Calculated properties

At the r2SCAN+rVV10 level, a two-dimensional (2D) nanosheet of monoclinic TiPtSTe3 (#6) (1 monolayer) shows a density of states within about 0.2 eV of the Fermi energy of 0.221 states/eV per atom.